Computed values

gaseous Ni(OH)(iPr-amd), name: (N,N'-diisopropylacetamidinato)(hydroxo)nickel / r2SCAN-D4//ωB97X-D3(BJ) (remark: not checked against measurements; the double hybrid and the other functionals disagree) / vertical electron affinity 0.59 eV